DFT results

We ran LAK with a full core hole on r2SCAN geometries on an O atom (neighbours Ga at 1.81 Å (which has 4 O), Zn at 1.97 Å (4 O), In at 2.08 Å (6 O)) in glassy InGaZnO4 (defect-free, quenched sample 6, 1 eV broadening, energy scale calibrated to ZnO's measured peak) (remark: such values missed their lab check; a learned potential made the glass) and found that its E_onset (O K-edge, σ = 0.25 Mb) is 531.93 eV, its normalized first moment of the O K-edge XAS spectrum over 528–548 eV is 538.53 eV, its E_peak (O K-edge XAS, peak 1 of 4) is 533.9 eV, its O K-edge absorption peak energy (2nd of 4 peaks) is 535.4 eV, its energy of the 3rd of 4 peaks in the O K-edge XAS spectrum is 537.8 eV and its O K-edge XANES peak energy (peak 4 of 4) is 545.9 eV.
We ran r2SCAN+rVV10 on a C atom (bonded to 3 H and In; C-In 2.18 Å) of intact adsorbed InMe3 on clean monoclinic HfO2(-111) surface (coverage 0.76 per nm²) and found that its C-H bond length (min) is 1.09 Å, its maximum bond distance r_max(C–H) is 1.10 Å and its vertical distance above the highest heavy atom of the adsorbate-free surface is 1.8 Å.
When MgCp2 adsorbed on a free sheet of graphene (coverage 0.77 per nm², intact) is calculated with r2SCAN+rVV10 (remark: not checked against measurements), the adsorbate binding energy Eb (more negative = stronger binding) is -0.46 eV.
We ran ωB97M-V//ωB97X-D3(BJ) on the gas-phase dissociation Co(NH2)(chd)⁻ → Co(NH2)⁻ + chd (chd: 1,3-cyclohexadiene) (remark: not checked against measurements; a ground state's spin is unsure) and found that its energy change on dissociation at 0 K is 1.40 eV.
When Nb-substituted R3m InGaZnO4 (Zn-site fraction 6.25%, dopant density 7.7×10²⁰ cm⁻³) (crystal with Ga and Zn in separate layers, periodic array of neutral dopants, at the undoped r2SCAN lattice, no spin-orbit coupling) is calculated with r2SCAN (remark: the same calculation in HSE06 missed its lab check; dopant states pin the Fermi level, so the carrier count is an estimate), the electron optical mass parallel to c for the rigid-band host at equal carrier concentration is 0.457 mₑ and the m*_opt ⊥ c (undoped host, rigid bands, same n) is 0.428 mₑ.
When an In atom (bonded to 6 O at 2.11 to 2.62 Å) in amorphous mixed oxide of indium, gallium and zinc in the atomic proportions 2:1:1 (defect-free, quenched sample 6) is calculated with r2SCAN (remark: such values missed their lab check, which had only other elements; a learned potential made the glass), the quadrupole coupling constant C_Q of ¹¹⁵In is 320 MHz and the asymmetry ηQ of the quadrupole coupling tensor is 0.66.
We ran r2SCAN on an In atom (bonded to 6 O; 3.90 Å from the defect) at interstitial H (charge -1; as H on metal; nearest metals In at 1.9 Å, Ga at 2.0 Å, Ga at 2.1 Å, Ga at 2.8 Å and Zn at 3.4 Å) in amorphous In-Ga-Zn oxide (In:Ga:Zn = 4:2:3) (remark: not checked against measurements; a learned potential made the glass; usually not the lowest form at this charge; without the cell's charged background, about 0.2 eV higher per unit of positive charge; with the core hole its sign may differ) and found that its In 1s binding energy shift in the initial-state approximation, relative to the In mean in the pristine film is 0.19 eV and its initial-state chemical shift of the In 1s XPS binding energy from the same atom's defect-free value is -0.03 eV.
When water attack on cluster-modeled SiGe (Ge(SiH3)F2-SiH3) with Ge-Si bond rupture in aqueous solution (3 further explicit waters, in pure water, direct path with no adduct) is calculated with ωB97M-V/SMD//B3LYP-D4 (remark: this method missed its lab check), the ΔE_elec of the reactant complex vs. separated reactants is -36.2 kJ/mol, the electronic energy of the first transition state relative to the separated reactants (Ge-O forms, Ge-Si breaks and H transfer) is 117.4 kJ/mol, the Eel(INT, bond broken, new group on the center) − Eel(separated reactants) is 117.6 kJ/mol, the electronic energy change from the isolated reactants to transition state 2 (2 transfers of hydrogen) is 125.6 kJ/mol and the electronic energy of the post-reaction complex with respect to the separated reactants is -48.3 kJ/mol.
When the cleavage of the In–O bond by HF in water for the In(OH)2(H2O)-OIn(OH)2(H2O) cluster model of In2O3 (3 further explicit waters, etchant at 1 mol/L, a path on which the metal first binds the new group) is calculated with ωB97M-V/SMD//B3LYP-D4 (remark: this method missed its lab check; the change with temperature is unreliable; the metal has fewer neighbors than in many solids, so may react far more easily than its film; the metal may hold too few waters; ωB97M-V's barriers on metals are below measured ones; forms with a further bridge, which can be much lower, were left out), the Gibbs free energy barrier at 80 °C (largest rise from the reactants or any preceding minimum) is 59.1 kJ/mol and the common logarithm of the transition-state theory (TST) rate per bond per second in 1 molar etchant at 80 °C is 4.1.
When a free-standing 0.66 nm thick (112) film of niobium monophosphide in #109 (6 atomic layers, unlike faces with the top one Nb-terminated, 300 K, current along [1-10], by projection on atomic spheres) is calculated with r2SCAN (remark: magnetic here, unlike the bulk, perhaps spuriously; functionals differ widely on its moments), the layer-resolved ballistic conductance fraction (layer 1 from the top, Nb plane) is 41.9 %, the layer-resolved ballistic conductance fraction (layer 2 from the top, P plane) is 4.4 %, the layer-resolved ballistic conductance fraction (layer 3 from the top, Nb plane) is 18.4 %, the layer-resolved ballistic conductance fraction (layer 4 from the top, P plane) is 1.3 %, the layer-resolved ballistic conductance fraction (layer 5 from the top, Nb plane) is 31.7 % and the layer-resolved ballistic conductance fraction (layer 6 from the top, P plane) is 2.2 %.
We ran DD-PBE0 on HSE06 geometries on La substituting for Zr in monoclinic zirconium(IV) oxide (charge +2, spin 3/2, about C1 symmetry, nucleus: La with 7 O at 2.35 to 2.42 Å, part of the defect, 4.33 Å from the atom with the most spin) (remark: a lower, rearranged state exists; the isotropic part lacks core polarization) and found that its ¹³⁹La Fermi contact hyperfine coupling is 63.6 MHz and its lanthanum-139 axial hyperfine parameter b (with A∥ = a + 2b) is -9.36 MHz.
When the cleavage of the Ge–H bond in the GeH(SiH3)F–H cluster model of SiGe by OH⁻ in aqueous solution (3 further explicit waters, etchant at 1 mol/L, associative path) is calculated with r2SCAN-D4/SMD//B3LYP-D4 (remark: this method missed its lab check; no saddle was found, so a constrained structure stands in for it; in ωB97M-V/SMD it lies below a neighboring minimum, so is no barrier from that side), the G(TS2) − G(separated reactants) for the Ge–H bond-breaking step at 25 °C is 78.7 kJ/mol.
We ran HISS on V_O defect in the interface region of a-Al2O3 on a-InGaZn4O7 (3.8 Å into the amorphous InGaZn4O7 from interface 2, at a site bonded to 1 Ga + 1 In + 1 Zn) (remark: one site in one model; the defect moves or rebonds away from this site; a nearby site is lower; a lower state of another sort isn't counted; not converged with the cell's size; a lower structure may be missing; the same calculation in HSE06 missed its lab check) and found that its (+2/0) charge transition level above the VBM of amorphous InGaZn4O7 is 2.33 eV.
When the reaction LaH* + F* + SiH4(g) → LaH2* + SiH3F(g) at a top La atom (originally bonded to 9 F) on (0001) LaF3 (1.33 nm² cell) is calculated with rev-vdW-DF2//r2SCAN+rVV10 (remark: not checked against measurements), the ΔE_uptake of the ligand is 1.29 eV.
We ran transition-state theory on ωB97M-V//r2SCAN+rVV10 on the reaction N-H* + MoO2Cl2 → N-MoO2Cl* + HCl at a full inhibitor layer of 1,2-ethanedithiol (bound by ethanedithiol + NH2* → C2H5S2* + NH3; 3.4 per nm²) on amorphous Si3N4 with 4.3 NH2 and 4.3 NH per nm² (1.16 nm² cell, gas at 10 Pa) (remark: not checked against measurements; its edge-sharing tetrahedra may be unusually reactive; one patch of a glass that a learned potential made; the reference layer relaxed to a lower form; the slab has a lower form; with estimated vibrations) and found that its log k (base 10, k in s⁻¹) for the surface reaction from the adsorbed state at 400 °C is 1.5.
We ran RPBE on C_i at the (111) twin boundary in MnP-type NiSi (one solute atom per 1.14 nm²) (remark: not checked against measurements; the cut leaves faces that lie above the crystal's plain ones) and found that its Rice-Wang change in work of separation per solute atom, solute left in its as-cleaved position (negative if embrittling) is 0.60 eV.
When substitutional F on the O site in amorphous In-Zn-O (In:Zn = 2:1) (at an O site originally bonded to Zn at 1.89 Å, Zn at 1.98 Å, In at 2.15 Å, In at 2.18 Å) is calculated with DD-PBE0 (remark: a learned potential made the glass; not checked against measurements; one site in one model), the reaction energy ΔE for V_O (charge +2) + ½F2 → filled site (charge +1) with EF at the conduction band minimum (negative if favourable) is -3.51 eV.
When the Σ29 (520)[001] symmetric tilt grain boundary in fcc Cu is calculated with LAK + Landauer transport (remark: the same calculation in r2SCAN missed its lab check), the resistance–area product (RA) is 0.151 fΩ m², the 1 − T̄ (T̄ = mean electron transmission probability) is 14.8 % and the Landauer G/A is 0.9774 ×10¹⁵ S/m².
When an O atom (bonded to 2 In, 1 Ga and 1 Zn; 2.64 Å from the defect) at an O vacancy holding one H (charge -1; as H on metal; the missing O was bonded to 1 In, 1 Ga and 2 Zn; nearest metals Zn at 2.0 Å, In at 2.1 Å, Zn at 2.3 Å, Ga at 2.4 Å and Zn at 2.9 Å) in amorphous mixed oxide of indium, gallium and zinc in the atomic proportions 5:1:6 is calculated with r2SCAN (remark: not checked against measurements; a learned potential made the glass; it may ionize in a larger cell; metals trap two of the electrons, and in HSE06 such forms are almost never as stable as charge +1; without the cell's charged background, about 0.2 eV higher per unit of positive charge; with the core hole its sign may differ), the O 1s binding energy shift in the initial-state approximation, relative to the O mean in the pristine film is 0.35 eV and the initial-state chemical shift of the O 1s XPS binding energy from the same atom's defect-free value is 0.29 eV.
We ran CCSD(T)//ωB97X-D3(BJ) on In(PH3) → In + PH3 (gas phase) (remark: not checked against measurements) and found that its energy required to break the bond at T = 0 K is 0.03 eV.
We ran rev-vdW-DF2 on CH3NC/Mo(111) (remark: this method missed its lab check) and found that its formation energy (gas-phase references: CH4, NH3, H2) is 1.41 eV.
When TaI5* → TaI4* + I* on the Al-terminated Al3Ta(110) surface is calculated with harmonic transition-state theory on r2SCAN+rVV10//rev-vdW-DF2 (remark: the same calculation in rev-vdW-DF2 missed its lab check on barriers), the base-10 logarithm of the forward reaction rate constant in s⁻¹ at 200 °C is 8.8, the base-10 logarithm of the forward reaction rate constant in s⁻¹ at 300 °C is 9.4, the base-10 logarithm of the forward reaction rate constant in s⁻¹ at 400 °C is 9.9, the log10(k_rev/s⁻¹) at 300 °C, per site at unit coverages is -1.7 and the log10 γ at 300 °C, γ = reaction probability per gas-surface collision is 0.0.
We ran r2SCAN+rVV10//rev-vdW-DF2 on the dissociation of adsorbed Mo(PF3)3 into adsorbed Mo(PF3)2 and PF3 on the Si-terminated (112) surface of tetragonal MoSi2 (remark: this method puts whole depositions too far uphill) and found that its reaction energy E_rxn, non-interacting separate adsorbates is 0.29 eV.
When interstitial Re in diamond cubic Si in Fd-3m (net spin 0 μB at charge +1 and 1 μB at charge 0) is calculated with HISS (remark: such values missed their lab check), the full width at half maximum of the emission band at 0 K for electron capture at charge +1 is 0.06 eV and the luminescence band width at 0 K for capture of a hole by the defect with charge 0 is 0.06 eV.